First-principles data

crystal	symmetry	functional	remark	magnetization M [Bohr magnetons per atom]
Bi15AgGe16Te48	C2	r2SCAN+rVV10	the magnetic order is undecided	0.01
Au2Pd8Te	C2/m	DFT-r2SCAN	-	0.00
Cu2GeO3	Cc	B3LYP	-	0.00
wurtz-stannite HgCu2SiS4	-	HSE06+D3	-	0.00
RbBSe3	P21/c	DFT-r2SCAN	-	0.00
Ag7Cd16InGa8S32	Cm	r2SCANh	-	0.00
Sc2SiTe	I41/amd	DFT-r2SCAN	-	0.00
ZnHf4N3	P63/mmc	DFT-r2SCAN	-	0.00
Pd7Ba2	R-3m	DFT-r2SCAN	-	0.00
W8Sc7CoSr16O48	P1	r2SCAN+U	-	0.03
Ga3Co2Nd	Cmcm	DFT-r2SCAN	4f moments left out	0.00
TiAlN2	R-3m	DFT-r2SCAN	-	0.00
TcPb31Se32	I4/mmm	r2SCAN+rVV10	-	0.00
TiZrPb2O6	P4mm	DFT-r2SCAN	-	0.00
CdAsP	Pna21	r2SCANh	-	0.00
PdMg4Sr	Pmma	revTPSS	-	0.00
AlYN2	Pmc21	DFT-HSE06	-	0.00
BaZn(CN2)2	Pbca	r2SCAN+rVV10	-	0.00
CaZrSb	I4/mmm	DFT-r2SCAN	-	0.00
GeV2O6	P-1	r2SCAN+U	the magnetic order is undecided	0.22
sulvanite-type TaCu3S4	-	HSEsol	-	0.00
Na2GeSe3	P21/c	DFT-HSE06	-	0.00
KAgPS3	C2/m	r2SCAN+rVV10	-	0.00
InTeS2	R-3m	r2SCAN+rVV10	-	0.00
Sc2ZnS4 thiospinel	-	DFT-r2SCAN	-	0.00
Ta2NiS5	Cmcm	r2SCAN+rVV10	-	0.00
Pd2B	P-3m1	DFT-r2SCAN	-	0.00
ZnAg2Li2	R-3m	r2SCAN+rVV10	-	0.00
NbIrGe	Pnma	DFT (LDA)	-	0.00
Fe3VSi2	P-3m1	DFT-r2SCAN	-	0.00
MgGeO3	Pbca	DFT-r2SCAN	-	0.00
AlTa3	Pm-3n	r2SCAN+rVV10	-	0.00